At the PET-OMat-S (machine-learned potential) level, tetragonal KAu2As (I-42d, #122) shows a bulk modulus of 24 GPa.
At the MACE-MPA-0 (machine-learned potential) level, orthorhombic Mn5Fe (Cmmm, #65) shows a bulk modulus of 152 GPa.
At the PET-OMat-S+D3(BJ) (machine-learned potential) level, rhombohedral Y2CS (R3m, #160) shows a bulk modulus of 107 GPa.
According to SevenNet-l3i5 (machine-learned potential), Nb6InSn (Pm-3) (1 + 1 superlattice) has a bulk modulus of 161 GPa.
At the PET-OMat-S (machine-learned potential) level, tetragonal Ir4CoPtNi2 (P-4m2, #115) (1 + 1 superlattice) shows a bulk modulus of 262 GPa.
According to PET-OMat-S (machine-learned potential), tetragonal GdZr2Pd2 (I4/mmm, #139) has a bulk modulus of 98 GPa.
According to GGA-PBEsol, Al2SbAs (P-421m) (2 + 2 superlattice) has a bulk modulus of 57 GPa.
According to PET-OMat-S (machine-learned potential), trigonal Na2SrS2 (P-3m1, #164) has a bulk modulus of 36 GPa.